Computed values

crystal; symmetry; case; functional; remark; E_f [eV]
Zr2Rh2In; P4/mbm, no. 127; In(i)^0, relative to the pure elements, supercell of 30 atoms; PBEsol; doubtful; 2.24